| crystal | symmetry | system | method | remark | result |
|---|---|---|---|---|---|
| monoclinic Mo2S3Se | Cm | 2D sheet, 1L | rVV10 | doubtful | electron affinity 4.35 eV |
| monoclinic Zn4MgO5 | Cm | neutral native O interstitial, 30-atom cell, chemical potentials of the pure elements | MACE-MPA-0 (machine-learned potential) | - | formation energy 1.46 eV |
| hexagonal LiRbO | P63/mmc | (11-20) face, 6.8-Å-thick slab | r2SCAN+rVV10 | doubtful: it includes the strain energy of another functional's geometry | surface energy 0.65 J/m2 |
| monoclinic Ti3TaC4 | C2/m | - | GFN1-xTB (tight binding) | - | volume 9.4 Å³/atom |
| diamond-cubic Ge | Fd-3m | (111) face, H-capped slab of thickness 16.6 Å | LDA | - | electron affinity 3.42 eV |
| MoWS4 | - | neutral missing Mo atom in a sheet, 36-atom supercell | HSE06 | - | ionization potential 6.12 eV |
| hexagonal AlInO3 | P63/mmc | - | PBE | - | lattice constant a 3.286 Å; lattice constant c 12.02 Å |
| Hf3ZrO8 | Pmm2 | Y substituting for Hf (site 2 of 2), 1 in 6 | optB88-vdW | - | theoretical widest gap near the Fermi level 4.509 eV; theoretical gap between filled and empty levels 0.000 eV |